Computed values

[r²SCAN molecular dynamics] initially bare Mo(100), then modified (added F: 10.1 per nm²), recoil ejection of Mo from the surface, kick along the outward normal to the Mo atom, which has 9 Mo-Mo and 2 Mo-F bonds to the surface and lies 1.43 Å below the highest atom, 0.79 nm² cell at 0 K, one trajectory after a recoil of 9.609 eV: force pulling the Mo back (at 119.91 fs) = 1.84 eV/Å, force pulling the Mo back (at 149.33 fs) = 1.58 eV/Å, force pulling the Mo back (at 188.56 fs) = 0.18 eV/Å